r²SCAN+rVV10 gives MnSbSe3 (#62) a magnetization M of 0.80 μB/atom.